First-principles data

monoclinic phosphorus pentaselenide (P2Se5) (space group C2/m, No. 12) by rev-vdW-DF2 → average distance from the P site to its 3 nearest neighbors 2.367 Å
rhombohedral RbNa2Au3BiP (space group R3m, No. 160) by HSE06 (remark: doubtful: two programs disagree under PBEsol) → average distance from the P site to its 3 nearest neighbors 2.397 Å
monoclinic PSe2 (space group C2, No. 5) by HSE06+D3 → average distance from the P site to its 3 nearest neighbors 2.280 Å
monoclinic CsKPH5 (space group Cm, No. 8) by HSE06 → average distance from the P site to its 3 nearest neighbors 1.438 Å